compound & space group & system & functional & remark & result \\
\hline
CuAu-ordered AlGaAs2 & P-4m2 & - & DFT-HSE06 & - & calculated energy gap 1.7 eV \\
Tl3AsSe2S & Cm & - & GW (G₀W₀@PBE) & - & calculated energy gap 1.2 eV \\
N2OTi2 & Cmc2_1 & - & DFT-PBEsol & without LO-TO splitting & top zone-centre optical mode 870 cm⁻¹ \\
HfO2 & - & (001) film, about 8 Å thick, with Ti for the outermost Hf & DFT-PBE & - & electron affinity (EA) 4.1 eV \\
F6Pb2Sr & P-3m1 & - & DFT-PBEsol & - & formation energy -2.9 eV per atom \\
1T-Se2Ti & P-3m1 & - & DFT (LDA) & - & density of states within about 0.2 eV of the Fermi energy 0.324 states/eV per atom; ⟨v_F⟩ 4.523 10⁵ m/s \\
ZnSnAs2 & P-4m2 & Au substituting for Zn, 1 in 8 & DFT-PBE & doubtful & substitutional energy 1.0 eV \\
WSnSe4 & P-6m2 & Ta substituting for W, 1 in 4 & r2SCAN+rVV10 & - & density of states within about 0.4 eV of the Fermi energy 0.248 states/eV per atom \\
W2MoSi6 & Fmmm & (010) surface, 3.9 Å film & DFT-r2SCAN & - & density of states within about 0.2 eV of the Fermi energy 1.039 states/eV per atom \\
AlCTaTi & P-3m1 & neutral Ta vacancy, 32-atom supercell, referenced to the pure elements & SevenNet-l3i5 (machine-learned potential) & - & E_f 3.2 eV \\
ordered Ga0.25Al0.75N & Cm & (010) surface plane, 7.9-Å-thick slab & DFT-PBE & - & surface energy 2.1 J/m² \\
ordered CdSe0.2Te0.8 & R3m & (11-20) surface plane, 4.6-Å-thick slab & DFT-PBE & - & electron affinity (EA) 3.6 eV \\
O3PbTi & R3m & - & DFT-PBE & doubtful & unit-cell parameter c 7.042 Å \\
TiNbC2 & R-3m & (11-20) surface, 6.2 Å film & DFT-PBEsol & - & density of states within about 0.2 eV of the Fermi energy 0.555 states/eV per atom \\
CaPbS2 & R-3m & (11-20) surface plane, 6.1-Å-thick slab & DFT-PBE & - & electron affinity (EA) 3.5 eV \\
vacancy-ordered double perovskite Br6Cs2Pt & - & (110) surface plane, 11.3-Å-thick slab & PET-OMat-S (machine-learned potential) & - & surface energy 0.1 J/m² \\